Computed values

ZrPd6Ag [P4/mmm] | r²SCAN | (ρλ)_max (worst transport axis): 14.2 ×10⁻¹⁶ Ω m²
trigonal CuIr<sub>2</sub>Rh<sub>2</sub> [#164] | r²SCAN (remark: metallic, and in good metals electrons carry most of the heat) | bulk-to-shear modulus ratio: 2.18 | speed of longitudinal sound waves: 5.33 km s⁻¹ | transverse acoustic velocity: 2.84 km s⁻¹ | average sound velocity: 3.18 km s⁻¹ | Debye temperature: 396 K | lower limit of lattice thermal conductivity: 1.1 W/(m·K)
tetragonal GaPt<sub>4</sub>Sb [#123] | r²SCAN | Fermi-level density of states g(E<sub>F</sub>) in the presence of SOC: 0.30 per eV per atom
tetragonal IrRh<sub>4</sub>Sb<sub>3</sub>Sr<sub>2</sub> [#115] | r²SCAN | B<sub>0</sub>: 113 GPa
monoclinic Cu<sub>2</sub>InSSe<sub>2</sub> [#9] | r²SCAN | electric field gradient V<sub>zz</sub> at In: -3.71 ×10²¹ V/m² | quadrupole asymmetry parameter for indium: 0.96 | magnitude of e²qQ/h at the In site: 69.3 MHz | highest-frequency In NQR line: 10.6 MHz | electric field gradient V<sub>zz</sub> at S: 4.80 ×10²¹ V/m² | quadrupole asymmetry parameter for sulfur: 0.09
monoclinic MnO<sub>6</sub>Se<sub>2</sub>Sr [#14] | r2SCAN+U | B<sub>0</sub>: 35 GPa
cubic TaVW<sub>2</sub> [#225] | r²SCAN | calculated VBM–CBM gap: 0.00 eV
Au5ZnBi [P4/mmm] | r²SCAN (remark: metallic, and in good metals electrons carry most of the heat) | bulk-to-shear modulus ratio: 4.61 | speed of longitudinal sound waves: 3.07 km s⁻¹ | transverse acoustic velocity: 1.26 km s⁻¹ | average sound velocity: 1.43 km s⁻¹ | Debye temperature: 157 K | lower limit of lattice thermal conductivity: 0.42 W/(m·K)